1. AgCdAlTe3 (space group C2221): hybrid DFT (HSE06) computed energy band gap 1.9 eV
2. Pb4Sb2Te7 (space group R-3m): hybrid DFT (HSE06) computed energy band gap 0.7 eV
3. zirconium disulfide (space group P-3m1, trigonal), start: r²SCAN: GW (G₀W₀@r2SCAN) computed energy band gap 1.6 eV [expt.: band gap = 1.68 eV (1T)]
4. lithium chromium oxide (Li4CrO5) (space group P-1, triclinic): hybrid DFT (HSE06) computed energy band gap 2.5 eV
5. intermetallic Pd6Cu7 (space group P63/mmc, hexagonal): DFT (r2SCAN) computed energy band gap 0.0 eV
6. Sr2SiTe2Se2 (space group P21/m, monoclinic): hybrid DFT (HSE06) computed energy band gap 1.7 eV
7. ZnCdSi2P4 (space group I-4, tetragonal): hybrid DFT (HSE06) computed energy band gap 2.1 eV
8. orthoferrite ytterbium ferrite (space group Pnma, orthorhombic): DFT (r2SCAN) computed energy band gap 0.2 eV [expt.: optical gap = 2.1 eV (orthorhombic)]